DFT results

Formula; Space group; Case; Theory; Remark; Result
Hf₃ZrO₈; I4̄2m; mobile electrons; r2SCAN+SOC; -; "thermoelectric power (TEP) at 900 K with doping of 1e+18 per cubic centimetre -776 uV/K; thermoelectric power (TEP) at 900 K with doping of 1e+19 per cubic centimetre -578 uV/K; thermoelectric power (TEP) at 900 K with doping of 1e+20 per cubic centimetre -381 uV/K; thermoelectric power (TEP) at 900 K with doping of 1e+21 per cubic centimetre -190 uV/K"
SrSc₂F₈; C2/m; -; r²SCAN; -; "optical permittivity ε_opt 2.63; ionic dielectric constant ε_ion 9.75; refr. index 1.62; double refraction 0.040; optical reflectivity at photon energies below Eg 0.056; clamped-ion polarisability 10.7 Å³ per formula unit"
Bi₂Sn₃Se₆; R3̄m; -; r2SCAN+rVV10; -; "Bi–Se nearest-neighbor distance 2.86 angstrom; Sn–Se nearest-neighbor distance 2.97 angstrom"
BaBi2Nb2O9; I4/mmm; holes; r2SCAN+SOC; -; "thermoelectric power (TEP) at 300 K with doping of 1e+18 per cubic centimetre 641 uV/K; thermoelectric power (TEP) at 300 K with doping of 1e+19 per cubic centimetre 443 uV/K; thermoelectric power (TEP) at 300 K with doping of 1e+20 per cubic centimetre 254 uV/K; thermoelectric power (TEP) at 300 K with doping of 1e+21 per cubic centimetre 86 uV/K"
Np; Pnma; -; r²SCAN; -; phonon energy ħω below which 50% of the resistivity ρ(77 K) arises 12 meV
alpha-Li₃AlH₆; -; hole carriers; HSE06+SOC; -; "thermoelectric power (TEP) at 900 K with doping of 1e+18 per cubic centimetre 783 uV/K; thermoelectric power (TEP) at 900 K with doping of 1e+19 per cubic centimetre 585 uV/K; thermoelectric power (TEP) at 900 K with doping of 1e+20 per cubic centimetre 387 uV/K; thermoelectric power (TEP) at 900 K with doping of 1e+21 per cubic centimetre 193 uV/K"
Li16Ta2ON8; R-3; -; r²SCAN; -; maximum polar-mode LO frequency ωLO 837 1/cm
WTeO₆; R3̄; -; r²SCAN; -; maximum polar-mode LO frequency ωLO 922 1/cm
MnGaGe; P4/nmm; -; r²SCAN; -; "centroid of the Mn-projected phonon DOS 177 1/cm; centroid of the Ga-projected phonon DOS 134 1/cm; centroid of the Ge-projected phonon DOS 152 1/cm"
CoP2O6; C2/c; at 300 K; r2SCAN+U; -; "wavenumber below which modes carry 50% of the heat in a polycrystal with 100 nm grains 113 1/cm; wavenumber below which modes carry 90% of the heat in a polycrystal with 100 nm grains 407 1/cm"
CaFe2O4; Cmcm; -; r2SCAN+U; -; "one-dimensional r.m.s. amplitude of vibration of calcium atoms at 298 K 0.074 angstrom; one-dimensional r.m.s. amplitude of vibration of iron atoms at 298 K 0.069 angstrom; one-dimensional r.m.s. amplitude of vibration of oxygen atoms at 298 K 0.073 angstrom"
LaAs₂P₃; P2₁/m; -; r2SCAN+SOC; The undoped crystal's own electrons and holes change the coefficient by 10 μV/K or more up to 10²⁰ per cm³ at 300 K, up to 10²⁰ at 600 K and up to 10²⁰ at 900 K, and the second set's often at heavier doping and lower temperature too. Those values, of which some even have their sign reversed, hang on the overlap, and on giving electrons and holes the same relaxation time. r2SCAN can close a real gap. HSE06 gives these bands a gap of 0.09 eV; "number density of carriers of each sign without doping at 300 K 4.4e+19 cm⁻³; number density of carriers of each sign without doping at 600 K 8.9e+19 cm⁻³; number density of carriers of each sign without doping at 900 K 1.5e+20 cm⁻³"
alpha-Ba₂ZrF₈; -; evaluated at temperature T = 300 K; r²SCAN; -; "wavenumber below which modes carry 50% of the heat in a polycrystal with 100 nm grains 46 1/cm; wavenumber below which modes carry 90% of the heat in a polycrystal with 100 nm grains 277 1/cm"
CaAu₂Ge₂; I4/mmm; calcium 2p core state, reference: calcium, in space group 225; r²SCAN; -; "binding energy relative to the Fermi level 346.18 eV; shift in binding energy -0.02 eV; initial-state BE shift -0.49 eV; final-state contribution to the core-level shift 0.47 eV"
Na₂ReO₃; P6₃/mcm; evaluated at temperature T = 600 K; r²SCAN; -; "cubic anharmonicity of the forces at classical thermal amplitudes as a percentage of the harmonic term 23; % of heat-carrying phonon scattering from 4ph processes 22; percentage of κ_lat carried by phonon coherences 20"
SrNb₂O₃(PO₄)₂; R3̄m; hole carriers; HSE06+SOC; -; "maximum power factor divided by relaxation time at 300 K 25 ×10¹⁰ W/(m K² s); maximum power factor divided by relaxation time at 600 K 25 ×10¹⁰ W/(m K² s); maximum power factor divided by relaxation time at 900 K 26 ×10¹⁰ W/(m K² s)"